trigonal Ti₂CH₂ (space group P3̄m1, No. 164), element: Ti
functional: r2SCAN, with a core hole
mean Ti 2p3/2 binding energy with a core hole: 454.42 eV
range of the Ti 2p3/2 binding energies over the sites: 0.00 eV